Simulation summary

DFT-r2SCAN gives Hf2MnAg (P4/mmm) a Fermi-level DOS including spin-orbit effects of 0.61 per eV per atom.
DFT-r2SCAN predicts that beta-Au2Al has a Fermi-level DOS including spin-orbit effects of 0.25 per eV per atom.
DFT-r2SCAN gives Ag4SnSb (P4/mmm) a Fermi-level DOS including spin-orbit effects of 0.36 per eV per atom.
DFT-r2SCAN predicts that Ti3NiPt2 (Cmmm) has a Fermi-level DOS including spin-orbit effects of 0.69 per eV per atom and a cohesive energy with SOC of 5.57 eV per atom.
DFT-r2SCAN gives Zr12AuAl3 (P4/mmm) a Fermi-level DOS including spin-orbit effects of 0.85 per eV per atom.
r2SCAN+rVV10 gives Ag5AuTe6 (P-1) a Fermi-level DOS including spin-orbit effects of 0.34 per eV per atom.
DFT-r2SCAN gives CaYAu2 (P4/mmm) a Fermi-level DOS including spin-orbit effects of 0.54 per eV per atom.
DFT-r2SCAN predicts that Sc2TaFe (P4mm) has a Fermi-level DOS including spin-orbit effects of 0.99 per eV per atom and a cohesive energy with SOC of 4.98 eV per atom.
DFT-r2SCAN predicts that LaY2Mg3Ir2Pd (Amm2) has a Fermi-level DOS including spin-orbit effects of 0.56 per eV per atom.
r2SCAN+rVV10 predicts that Ba2PtP3 (P21/c) has a Fermi-level DOS including spin-orbit effects of 0.42 per eV per atom.
DFT-r2SCAN gives Zr4NbNi5Sn5 (R3m) a Fermi-level DOS including spin-orbit effects of 0.28 per eV per atom.
DFT-r2SCAN gives Ta2CrSi6 (C222) a Fermi-level DOS including spin-orbit effects of 0.15 per eV per atom and a cohesive energy with SOC of 5.48 eV per atom.
DFT-r2SCAN gives HfTi3Fe2 (P4/mmm) a Fermi-level DOS including spin-orbit effects of 0.87 per eV per atom and a cohesive energy with SOC of 4.95 eV per atom.
DFT-r2SCAN gives Mg3CuAu2 (Cmmm) a Fermi-level DOS including spin-orbit effects of 0.29 per eV per atom.
DFT-r2SCAN predicts that La11Au4Al9 (Cmmm) has a Fermi-level DOS including spin-orbit effects of 0.56 per eV per atom.
r2SCAN+rVV10 predicts that BaAgTe2 (P4/nmm) has a Fermi-level DOS including spin-orbit effects of 0.12 per eV per atom.